First-principles data

Task: estimate the PET-OMAD-S (machine-learned potential) result for a nitrogen atom occupying a sulfur lattice site (next to 3 Ti) in MoTiS4 (space group #187) (1 out of 16) (remark: doubtful: it includes the strain energy of another functional's geometry).
Answer: substitution energy 0.70 eV

Q: What does MACE-MPA-0+D3(BJ) (machine-learned potential) give for a germanium atom occupying a gallium lattice site (site 1 of 5) in AlGa5P5As (space group #6) (1 out of 10)?
A: The substitution energy is 1.10 eV.

Q: What does PBEsol give for a boron atom occupying a silicon lattice site (site 2 of 2) in SnGeSi2O8 (space group #1) (1 out of 4)?
A: The substitution energy is 3.69 eV.

Task: estimate the r2SCAN result for a hafnium atom occupying a tantalum lattice site (site 1 of 3) in Ta5Zr2C7 (space group #2) (1 out of 10).
Answer: substitution energy -0.99 eV